DFT results

r2SCAN predicts that Cl impurity at the (101̄3) symmetric tilt boundary with [12̄10] tilt axis in hexagonal close-packed Ru (Ru-site substitution at the site of greatest compression, GB area per solute 0.67 nm²) (remark: this method missed its lab check) has a segregation energy from a substitutional site in bulk Ru (negative if bound) of -0.38 eV.